Within PET-OMat-S (machine-learned potential), a nanosheet of CdSnSeTe (+1% biaxial strain in its plane) is found to have a wavenumber of the lowest-lying optical phonon at the Brillouin zone centre (negative if imaginary) of 23.45 cm^-1.
Sc3O [No. 193] was studied in SevenNet-0 (machine-learned potential), where its wavenumber of the lowest-lying optical phonon at the Brillouin zone centre (negative if imaginary) equals -236.9 cm^-1.
wurtzite cadmium oxide (+2% uniaxial strain along [11-20], other dimensions held) was studied in PET-OMat-S (machine-learned potential), where its wavenumber of the lowest-lying optical phonon at the Brillouin zone centre (negative if imaginary) equals 64.52 cm^-1.
ScMoN2 [No. 25] was studied in PET-MAD-S 1.6 (machine-learned potential), where its wavenumber of the lowest-lying optical phonon at the Brillouin zone centre (negative if imaginary) equals 223.1 cm^-1.
Within DFT (PBEsol), MgYRh2Ge2 [No. 164] is found to have a wavenumber of the lowest-lying optical phonon at the Brillouin zone centre (negative if imaginary) of 114.7 cm^-1.
BaRu2BiP [No. 107] was studied in PET-OMAD-S (machine-learned potential), where its wavenumber of the lowest-lying optical phonon at the Brillouin zone centre (negative if imaginary) equals 91.27 cm^-1.
CrAu3 [No. 221] was studied in DFT-LDA, where its wavenumber of the lowest-lying optical phonon at the Brillouin zone centre (negative if imaginary) equals 88.31 cm^-1.
double perovskite LiLa2TaO6 was studied in MACE-MPA-0 (machine-learned potential), where its wavenumber of the lowest-lying optical phonon at the Brillouin zone centre (negative if imaginary) equals 57.07 cm^-1.
Within vdW-DF, ZnHfO3 [R3c] is found to have a wavenumber of the lowest-lying optical phonon at the Brillouin zone centre (negative if imaginary) of 40.56 cm^-1.
C3H20N4S10 [No. 42] (at 1.5 GPa) was studied in MACE-MPA-0+D3(BJ) (machine-learned potential), where its wavenumber of the lowest-lying optical phonon at the Brillouin zone centre (negative if imaginary) equals 42.32 cm^-1.
MgLa2Co2 [Cmmm] was studied in SevenNet-l3i5 (machine-learned potential), where its wavenumber of the lowest-lying optical phonon at the Brillouin zone centre (negative if imaginary) equals 46.46 cm^-1.
HfFeNiSi2 [No. 66] was studied in SevenNet-l3i5 (machine-learned potential), where its wavenumber of the lowest-lying optical phonon at the Brillouin zone centre (negative if imaginary) equals 68.27 cm^-1.
P2O2Te [I4/mmm] was studied in HSE06 hybrid DFT, where its wavenumber of the lowest-lying optical phonon at the Brillouin zone centre (negative if imaginary) equals -473.2 cm^-1.
Within PET-OMat-S (machine-learned potential), HfTi2N3 [No. 12] is found to have a wavenumber of the lowest-lying optical phonon at the Brillouin zone centre (negative if imaginary) of 129.2 cm^-1.
HgGaSbTe [R3m] was studied in PBEsol+D3(BJ), where its wavenumber of the lowest-lying optical phonon at the Brillouin zone centre (negative if imaginary) equals 17.50 cm^-1.
Within MACE-MPA-0 (machine-learned potential), Ni2Au3CuSn6 [P-31m] is found to have a wavenumber of the lowest-lying optical phonon at the Brillouin zone centre (negative if imaginary) of 48.77 cm^-1.
Within DFT-LDA, MnFeHfSi2 [No. 119] is found to have a wavenumber of the lowest-lying optical phonon at the Brillouin zone centre (negative if imaginary) of 136.7 cm^-1.
Within MACE-MPA-0+D3(BJ) (machine-learned potential), Cu2CaGeTe4 [No. 82] is found to have a wavenumber of the lowest-lying optical phonon at the Brillouin zone centre (negative if imaginary) of 21.69 cm^-1.
Within PET-OMat-S (machine-learned potential), Ni3CuInBi [No. 187] is found to have a wavenumber of the lowest-lying optical phonon at the Brillouin zone centre (negative if imaginary) of -44.30 cm^-1.
Cd3Hg3S2Te4 [No. 156] was studied in PET-OMat-S (machine-learned potential), where its wavenumber of the lowest-lying optical phonon at the Brillouin zone centre (negative if imaginary) equals 15.78 cm^-1.
ZrAgSi2 [No. 129] was studied in HSE06 hybrid DFT, where its wavenumber of the lowest-lying optical phonon at the Brillouin zone centre (negative if imaginary) equals 67.87 cm^-1.
LiO2Br [No. 63] was studied in rev-vdW-DF2, where its wavenumber of the lowest-lying optical phonon at the Brillouin zone centre (negative if imaginary) equals 52.87 cm^-1.
Within DFT-LDA, NaLiHgTe2 [No. 119] is found to have a wavenumber of the lowest-lying optical phonon at the Brillouin zone centre (negative if imaginary) of 32.60 cm^-1.
Within MACE-MPA-0 (machine-learned potential), TaNbCo4 [F-43m] is found to have a wavenumber of the lowest-lying optical phonon at the Brillouin zone centre (negative if imaginary) of 72.10 cm^-1.
Within PET-OMat-S (machine-learned potential), FeCo15Ni4 [No. 123] is found to have a wavenumber of the lowest-lying optical phonon at the Brillouin zone centre (negative if imaginary) of 68.72 cm^-1.
Hf6Sb2As [No. 189] was studied in PET-OMat-S (machine-learned potential), where its wavenumber of the lowest-lying optical phonon at the Brillouin zone centre (negative if imaginary) equals 49.49 cm^-1.
Within HSE06 hybrid DFT, Ti2GaAl3 [R-3m] is found to have a wavenumber of the lowest-lying optical phonon at the Brillouin zone centre (negative if imaginary) of 78.72 cm^-1.
Within GFN1-xTB (tight binding), PbGe2Si5 [Pmm2] is found to have a wavenumber of the lowest-lying optical phonon at the Brillouin zone centre (negative if imaginary) of 26.12 cm^-1.
Cu4NiAl5 [P4/mmm] was studied in PET-OMat-S (machine-learned potential), where its wavenumber of the lowest-lying optical phonon at the Brillouin zone centre (negative if imaginary) equals 71.79 cm^-1.
Pb2CdSeTe2 [No. 139] was studied in DFT (PBEsol), where its wavenumber of the lowest-lying optical phonon at the Brillouin zone centre (negative if imaginary) equals -72.29 cm^-1.
Rh2ZnAuBi8 [No. 139] was studied in HSE06 hybrid DFT, where its wavenumber of the lowest-lying optical phonon at the Brillouin zone centre (negative if imaginary) equals 48.65 cm^-1.
Within HSE06 hybrid DFT, In2PbC [P63/mmc] is found to have a wavenumber of the lowest-lying optical phonon at the Brillouin zone centre (negative if imaginary) of 17.06 cm^-1.